* Pt2CoAl4 intermetallic in P4/mmm, tetragonal: MS1 V/N 14.9 Å3/atom
* calcium cobalt oxide (Ca2CoO3) in Immm, orthorhombic, constrained to the Ca2MnO3 lattice: WC near-Fermi-level density of states (DOS, window half-width ≈ 0.4 eV) 0.624 states/eV per atom, maximum atom-resolved spin moment 2.487 μ_B